Rb2RhF6 in P-3m1, neutral Li interstitial, 27-atom cell, from the pure elements by r²SCAN+rVV10 => formation energy -4.01 eV
HfTiGe in P4/nmm, neutral hafnium vacancy defect (Vac_Hf), 24-atom cell, from the pure elements by SevenNet-0 (machine-learned potential) => formation energy 2.81 eV
Au8Cu4Bi in C2/m, neutral gold vacancy defect (Vac_Au) (site 1 of 4), 26-atom cell, from the pure elements by MACE-MPA-0 (machine-learned potential) => formation energy 0.56 eV
AuCu4Sn3 in Pmm2, neutral Sn vacancy (site 1 of 3), 32-atom cell, from the pure elements by MACE-MPA-0 (machine-learned potential) => formation energy 1.36 eV
Mg6Ga5N in R-3c, neutral gallium-on-magnesium antisite defect (Ga_Mg), 24-atom cell, from the pure elements by HSE06 (remark: doubtful: it includes the strain energy of another functional's geometry) => formation energy 1.00 eV
ZrTi3Fe4 in P4/mmm, neutral Ti vacancy (site 3 of 3), 32-atom cell, from the pure elements by PBEsol => formation energy 4.29 eV
Mg2RuPt9 in P4/mmm, neutral platinum vacancy defect (Vac_Pt) (site 3 of 4), 24-atom cell, from the pure elements by rev-vdW-DF2 (remark: doubtful: it includes the strain energy of another functional's geometry) => formation energy 1.69 eV
Rb4IrO4 in C2/m, neutral Rb vacancy (4-fold site), 36-atom cell, from the pure elements by PBEsol (remark: doubtful) => formation energy 1.29 eV
Mg2MnSe3 in Cm, neutral manganese vacancy defect (Vac_Mn), 30-atom cell, from the pure elements by BLYP (remark: not the ground state; doubtful: it includes the strain energy of another functional's geometry) => formation energy 2.43 eV
Ba2Au4AlGe3 in P-4m2, neutral barium self-interstitial (Ba_i), 30-atom cell, from the pure elements by PET-OMAD-S (machine-learned potential) => formation energy 2.82 eV
Cd3ZnTe4 in Pm, neutral Te vacancy (site 3 of 4), 32-atom cell, from the pure elements by SG4 => formation energy 2.48 eV
ordered YSc1.5Ga0.5N3 in C2/m, neutral oxygen interstitial (O_i), 36-atom cell, from the pure elements by r2SCAN => formation energy -0.68 eV